{"formula": "gas-phase reaction HfCpCl3 + Si(NH2)3 → HfCpCl2 + SiCl(NH2)3", "case": "second reactant: a molecular model of a K centre, which is a threefold Si with an unpaired electron; surface modeled: silicon nitride", "xc": "PBE0-D3(BJ)//ωB97X-D3(BJ)", "remark": "not checked against measurements; strong spin-orbit coupling is left out", "reaction enthalpy ΔHr (298 K) [kJ/mol]": -8.7}
{"formula": "antipolar orthorhombic (Pbca) HfO2 with Y on 12.5% of the cation sites, Ce on 6.25% of the cation sites and compensating vacancies on 3.12% of the O sites", "case": "stress-free, one quasi-random Hf26Y4Ce2O62 cell", "xc": "r2SCAN+rVV10", "average effective coordination number of Y": 6.8, "mean bond length of yttrium atoms [Å]": 2.291, "average effective coordination number of Hf": 6.6, "mean bond length of hafnium atoms [Å]": 2.131, "average effective coordination number of Ce": 7.5, "mean bond length of cerium atoms [Å]": 2.315}
{"formula": "Ru(0001) with an ordered (2×2) adlayer of hcp-site O at θ = 1/4", "case": "reaction ZnEt2 → ZnEt* + Et* (dissociative adsorption), 1.01 nm² supercell", "xc": "rev-vdW-DF2//r2SCAN+rVV10", "remark": "not checked against measurements; crowded by its periodic images", "ΔE_ads before reaction (negative if bound) [eV]": -1.12}
{"formula": "second transition state in the aqueous cleavage of the Si-O bond of Si(OH)2-O in the ring Si(OH)2O(Si(OH)2O)2 (a cluster model of strained SiO2) by F⁻", "case": "3 further explicit waters, etchant at 1 mol/L, associative path; at this point: Si-O breaks", "xc": "ωB97M-V/SMD//B3LYP-D4", "Wiberg index of the scissile Si–O bond to the leaving group": 0.22, "intrinsic atomic orbital (IAO) charge on the Si center [e]": 1.95, "IAO charge on the leaving O [e]": -1.06}
{"formula": "amorphous In-Ga-Zn oxide (In:Ga:Zn = 5:1:3)", "case": "Zn atom (bonded to 4 O; 2.61 Å from the defect) at an O vacancy holding one H (charge +1; as H on metal; the missing O was bonded to 3 In and 1 Zn; nearest metals In at 1.9 Å, In at 2.5 Å, In at 2.5 Å, Zn at 2.6 Å and In at 3.3 Å)", "xc": "r²SCAN", "remark": "not checked against measurements; a learned potential made the glass; includes a lasting rearrangement of the glass; without the cell's charged background, about 0.2 eV higher per unit of positive charge; with the core hole its sign may differ", "initial-state zinc 1s core-electron binding energy minus its mean value in the film without defects [eV]": -0.10, "initial-state Zn 1s core-level shift (CLS) from the same atom's binding energy in the pristine structure [eV]": -0.04}
{"formula": "nitrogen incorporated in place of oxygen in an amorphous oxide of In, Ga and Zn in the atomic ratio 4:2:3", "case": "EF at CBM, vs. ½N₂ and ½O₂, original O-site coordination: 1 Zn (1.90 Å) + 2 In (2.05, 2.19 Å)", "xc": "DD-PBE0", "remark": "a learned potential made the glass; not checked against measurements, and a related check on crystals missed; one site in one model; may include the glass's own relaxation", "energy of formation for charge state +1 [eV]": 5.40, "energy of formation for charge state -1 [eV]": 3.56}
{"formula": "aminated monoclinic HfO2(001), with 3.8 bridging NH2 and 3.8 bridging OH per nm²", "case": "band of the O-H stretch of hydrogen-bonded OH bonded to two Hf (4 modes per cell), 1.1 nm² surface cell", "xc": "rev-vdW-DF2", "remark": "not checked against measurements", "IIR per cell (E ⊥ surface) [km/mol]": 4.7}
{"formula": "Si(001)-(2×1):H surface, apart from the reacting sites", "case": "reaction SiCl4(g) → SiCl3* + Cl* (dissociative adsorption) at neighbouring atoms of two dimers in one row (bare Ge and bare Ge), 2.36 nm² supercell", "xc": "transition-state theory on rev-vdW-DF2//r2SCAN+rVV10", "remark": "r2SCAN+rVV10 missed its lab check on barriers; a barrierless path may exist", "log10 k_ads→TS (k in s⁻¹) at 800 °C": 11.2, "log10 k_ads→TS (k in s⁻¹) at 1000 °C": 11.3}
{"formula": "cubic Cu", "sg": "Fm3̄m", "case": "substrate-free layer, 3.92 nm thick, parallel to the (111) plane, 19 monolayers", "xc": "r²SCAN", "relaxed d_1,2 (top layer = 1) [Å]": 2.048, "relaxed d_2,3 (top layer = 1) [Å]": 2.058, "relaxed d_3,4 (top layer = 1) [Å]": 2.065}
{"formula": "gaseous IrCp(OH2)⁻", "case": "quartet, in loosely held pieces, anion of: aqua(cyclopentadienyl)iridium", "xc": "ωB97X-D3(BJ)", "Hirshfeld charge on Ir [e]": -0.39, "Hirshfeld ρs(Ir)": 2.48}
{"formula": "gaseous PCl2(SMe)", "xc": "PBE0-D3(BJ)", "dipole moment μ [D]": 1.81, "ε_HOMO [eV]": -7.64, "computed frontier orbital energy gap [eV]": 6.14, "ZPVE [kJ/mol]": 113.0, "S°(298 K) [J/(mol K)]": 362, "harmonic IR peak position of the most intense band [cm-1]": 481}
{"formula": "twofold-coordinated O with a dangling bond (bonded to two Hf) near the a-HfO₂/monolayer-MoS₂ interface", "case": "a-HfO₂ side of interface 1, d = 1.2 Å", "xc": "HISS", "remark": "one site in one model; the glass itself may hold the carrier; the same calculation in HSE06 missed its lab check", "(+1/-1) charge transition level above the VBM of monolayer MoS₂ [eV]": 0.39}
{"formula": "gaseous SnH3Ph", "case": "name: trihydrido(phenyl)tin", "xc": "ωB97M-V//ωB97X-D3(BJ)", "remark": "not checked against measurements", "vertical ionisation energy (VIE) [eV]": 9.13, "adiabatic ionization potential [eV]": 8.83}
{"formula": "PF₂* → PF* + F* on Mo(110)", "xc": "harmonic transition-state theory on RPBE//rev-vdW-DF2", "log10 of the forward rate constant in s⁻¹ at 200 °C": 11.5, "log10 of the forward rate constant in s⁻¹ at 300 °C": 11.7, "log10 of the forward rate constant in s⁻¹ at 400 °C": 11.8, "log10 kb (s⁻¹ per site, unit coverages) at 300 °C": 1.7}
{"formula": "wurtzite GaN with Zn on 16.7% of the cation sites and Ta on 8.33% of the cation sites", "case": "stress-free, one quasi-random Ga36Zn8Ta4N48 cell, lowest unconstrained path found for polarization reversal in 48 formula units", "xc": "GGA-PBEsol", "remark": "not checked against measurements", "polarization switching barrier [meV per formula unit]": 104.2}
{"formula": "C-doped Ge (Fd-3m, 3.12 at.% substitutional C, 1.4×10²¹ cm⁻³)", "case": "periodically doped with neutral impurities, r2SCAN cell parameters from before doping, excluding SOC, CB edge read at the L point", "xc": "HSE06 on r2SCAN geometries", "remark": "not checked against measurements; other states lie between the host-like edges", "computed gap between occupied and unoccupied bands of the doped supercell at the sampled k-points [eV]": 0.193}